Calculated properties

Crystal & Symmetry & Theory & Result \\
\hline
NH4Al(CO3)(OH)2 & Pnma & r²SCAN+rVV10 & electric field gradient V$_{zz}$ at N -0.30 ×10²¹ V/m²; EFG asymmetry parameter η at the N site 0.94; unsigned quadrupole coupling constant (QCC) of N 0.150 MHz; highest nuclear quadrupole resonance frequency of nitrogen 0.148 MHz; electric field gradient V$_{zz}$ at Al -0.58 ×10²¹ V/m²; EFG asymmetry parameter η at the Al site 0.04 \\
Sc3NbSn2C2 & P3m1 & r²SCAN & electric field gradient V$_{zz}$ at Nb 0.22 ×10²¹ V/m²; EFG asymmetry parameter η at the Nb site 0.00; unsigned quadrupole coupling constant (QCC) of Nb 1.70 MHz; highest nuclear quadrupole resonance frequency of niobium 0.283 MHz \\
Mg$_6$NiIn$_3$ & Pnnm & r²SCAN & electric field gradient V$_{zz}$ at Ni 2.70 ×10²¹ V/m²; EFG asymmetry parameter η at the Ni site 0.06; unsigned quadrupole coupling constant (QCC) of Ni 10.6 MHz; highest nuclear quadrupole resonance frequency of nickel 5.29 MHz \\
Mn$_2$CoSi & I4/mmm & r²SCAN & electric field gradient V$_{zz}$ at Co 2.29 ×10²¹ V/m²; EFG asymmetry parameter η at the Co site 0.00; unsigned quadrupole coupling constant (QCC) of Co 23.3 MHz; highest nuclear quadrupole resonance frequency of cobalt 4.99 MHz; electric field gradient V$_{zz}$ at Si 0.44 ×10²¹ V/m²; EFG asymmetry parameter η at the Si site 0.00 \\
AgCuGe$_2$Te$_4$ & Fmm2 & r²SCAN+rVV10 & electric field gradient V$_{zz}$ at Ag 1.86 ×10²¹ V/m²; EFG asymmetry parameter η at the Ag site 0.88; electric field gradient V$_{zz}$ at Cu 1.80 ×10²¹ V/m²; EFG asymmetry parameter η at the Cu site 0.48; unsigned quadrupole coupling constant (QCC) of Cu 9.56 MHz; highest nuclear quadrupole resonance frequency of copper 4.96 MHz \\
Ba$_6$In$_2$N & Fm$\bar{3}$m & r²SCAN & electric field gradient V$_{zz}$ at Ba -6.85 ×10²¹ V/m²; EFG asymmetry parameter η at the Ba site 0.00; unsigned quadrupole coupling constant (QCC) of Ba 39.1 MHz; highest nuclear quadrupole resonance frequency of barium 19.5 MHz; electric field gradient V$_{zz}$ at In 0.00 ×10²¹ V/m²; electric field gradient V$_{zz}$ at N 0.00 ×10²¹ V/m² \\
Na$_3$Ca(CO$_3$)(PO$_4$) & P2$_1$/m & r²SCAN & electric field gradient V$_{zz}$ at Ca 3.42 ×10²¹ V/m²; EFG asymmetry parameter η at the Ca site 0.14; unsigned quadrupole coupling constant (QCC) of Ca 3.37 MHz; highest nuclear quadrupole resonance frequency of calcium 0.721 MHz; electric field gradient V$_{zz}$ at C 3.18 ×10²¹ V/m²; EFG asymmetry parameter η at the C site 0.04 \\
Mn2GaGe & I4mm & r²SCAN & electric field gradient V$_{zz}$ at Ga -3.50 ×10²¹ V/m²; EFG asymmetry parameter η at the Ga site 0.00; unsigned quadrupole coupling constant (QCC) of Ga 14.5 MHz; highest nuclear quadrupole resonance frequency of gallium 7.23 MHz; electric field gradient V$_{zz}$ at Ge -10.0 ×10²¹ V/m²; EFG asymmetry parameter η at the Ge site 0.00 \\
CsK$_5$Ru$_2$O$_9$ & Pnma & r²SCAN & electric field gradient V$_{zz}$ at Cs 6.44 ×10²¹ V/m²; EFG asymmetry parameter η at the Cs site 0.63; unsigned quadrupole coupling constant (QCC) of Cs 0.534 MHz; highest nuclear quadrupole resonance frequency of cesium 0.110 MHz \\
Rh(SO$_4$)F & P$\bar{1}$ & r²SCAN & electric field gradient V$_{zz}$ at S -1.00 ×10²¹ V/m²; EFG asymmetry parameter η at the S site 0.74; unsigned quadrupole coupling constant (QCC) of S 1.67 MHz; highest nuclear quadrupole resonance frequency of sulfur 0.909 MHz; electric field gradient V$_{zz}$ at F 18.4 ×10²¹ V/m²; EFG asymmetry parameter η at the F site 0.75 \\
Ni$_4$GaB & Immm & r²SCAN & electric field gradient V$_{zz}$ at Ga -3.33 ×10²¹ V/m²; EFG asymmetry parameter η at the Ga site 0.31; unsigned quadrupole coupling constant (QCC) of Ga 13.8 MHz; highest nuclear quadrupole resonance frequency of gallium 7.00 MHz; electric field gradient V$_{zz}$ at B 0.44 ×10²¹ V/m²; EFG asymmetry parameter η at the B site 0.02 \\
NaAuIn$_2$ & Cmcm & r²SCAN & electric field gradient V$_{zz}$ at Na 0.85 ×10²¹ V/m²; EFG asymmetry parameter η at the Na site 0.72; unsigned quadrupole coupling constant (QCC) of Na 2.14 MHz; highest nuclear quadrupole resonance frequency of sodium 1.16 MHz; electric field gradient V$_{zz}$ at In -4.82 ×10²¹ V/m²; EFG asymmetry parameter η at the In site 0.56 \\
C$_{10}$H$_{10}$Cd$_2$N$_4$O$_{10}$ & P2$_1$/c & r²SCAN+rVV10 & electric field gradient V$_{zz}$ at Cd -4.12 ×10²¹ V/m²; EFG asymmetry parameter η at the Cd site 0.81 \\
La$_3$NiPt$_2$Sn$_3$ & P$\bar{6}$2m & r²SCAN & electric field gradient V$_{zz}$ at La -4.83 ×10²¹ V/m²; EFG asymmetry parameter η at the La site 0.49; unsigned quadrupole coupling constant (QCC) of La 24.0 MHz; highest nuclear quadrupole resonance frequency of lanthanum 5.02 MHz; electric field gradient V$_{zz}$ at Ni 2.82 ×10²¹ V/m²; EFG asymmetry parameter η at the Ni site 0.00 \\
ScZrCu & I4mm & r²SCAN & electric field gradient V$_{zz}$ at Sc -0.90 ×10²¹ V/m²; EFG asymmetry parameter η at the Sc site 0.00; unsigned quadrupole coupling constant (QCC) of Sc 4.81 MHz; highest nuclear quadrupole resonance frequency of scandium 1.03 MHz; electric field gradient V$_{zz}$ at Zr -0.61 ×10²¹ V/m²; EFG asymmetry parameter η at the Zr site 0.00 \\
La$_2$Ag$_5$Cl$_{12}$ & P$\bar{1}$ & r²SCAN+rVV10 & electric field gradient V$_{zz}$ at La -8.18 ×10²¹ V/m²; EFG asymmetry parameter η at the La site 0.43; unsigned quadrupole coupling constant (QCC) of La 40.7 MHz; highest nuclear quadrupole resonance frequency of lanthanum 8.56 MHz \\
Zr$_{10}$MnBi$_5$ & I422 & r²SCAN & electric field gradient V$_{zz}$ at Mn 5.14 ×10²¹ V/m²; EFG asymmetry parameter η at the Mn site 0.00; unsigned quadrupole coupling constant (QCC) of Mn 41.0 MHz; highest nuclear quadrupole resonance frequency of manganese 12.3 MHz \\
potassium beryllium oxalate & Pnma & r²SCAN & electric field gradient V$_{zz}$ at K -0.89 ×10²¹ V/m²; EFG asymmetry parameter η at the K site 0.25; unsigned quadrupole coupling constant (QCC) of K 1.30 MHz; highest nuclear quadrupole resonance frequency of potassium 0.656 MHz; electric field gradient V$_{zz}$ at Be -0.25 ×10²¹ V/m²; EFG asymmetry parameter η at the Be site 0.00 \\
C$_{14}$H$_8$N$_2$ & P2$_1$/c & r²SCAN+rVV10 & electric field gradient V$_{zz}$ at N -10.2 ×10²¹ V/m²; EFG asymmetry parameter η at the N site 0.34; unsigned quadrupole coupling constant (QCC) of N 5.04 MHz; highest nuclear quadrupole resonance frequency of nitrogen 4.21 MHz \\
ScMg$_2$Ni & Cmcm & r²SCAN & electric field gradient V$_{zz}$ at Sc 3.09 ×10²¹ V/m²; EFG asymmetry parameter η at the Sc site 0.33; unsigned quadrupole coupling constant (QCC) of Sc 16.4 MHz; highest nuclear quadrupole resonance frequency of scandium 3.48 MHz; electric field gradient V$_{zz}$ at Mg -1.08 ×10²¹ V/m²; EFG asymmetry parameter η at the Mg site 0.01 \\
Zr5Ni4Al & P4/m & r²SCAN & electric field gradient V$_{zz}$ at Ni -3.79 ×10²¹ V/m²; EFG asymmetry parameter η at the Ni site 0.99; unsigned quadrupole coupling constant (QCC) of Ni 14.9 MHz; highest nuclear quadrupole resonance frequency of nickel 8.56 MHz; electric field gradient V$_{zz}$ at Al 0.73 ×10²¹ V/m²; EFG asymmetry parameter η at the Al site 0.00 \\
La$_6$NiRu$_2$Cl$_3$ & C2/m & r²SCAN+rVV10 & electric field gradient V$_{zz}$ at Ni -4.38 ×10²¹ V/m²; EFG asymmetry parameter η at the Ni site 0.04; unsigned quadrupole coupling constant (QCC) of Ni 17.1 MHz; highest nuclear quadrupole resonance frequency of nickel 8.58 MHz; electric field gradient V$_{zz}$ at Ru -5.97 ×10²¹ V/m²; EFG asymmetry parameter η at the Ru site 0.01 \\
manganese molybdate & Cmcm & r²SCAN+U & electric field gradient V$_{zz}$ at Mn -2.54 ×10²¹ V/m²; EFG asymmetry parameter η at the Mn site 0.80; unsigned quadrupole coupling constant (QCC) of Mn 20.3 MHz; highest nuclear quadrupole resonance frequency of manganese 5.54 MHz; electric field gradient V$_{zz}$ at Mo 3.25 ×10²¹ V/m²; EFG asymmetry parameter η at the Mo site 0.50 \\
Cu$_2$Sb$_3$ & R$\bar{3}$c & r²SCAN & electric field gradient V$_{zz}$ at Cu -1.10 ×10²¹ V/m²; EFG asymmetry parameter η at the Cu site 0.00; unsigned quadrupole coupling constant (QCC) of Cu 5.86 MHz; highest nuclear quadrupole resonance frequency of copper 2.93 MHz; electric field gradient V$_{zz}$ at Sb 13.1 ×10²¹ V/m²; EFG asymmetry parameter η at the Sb site 0.88 \\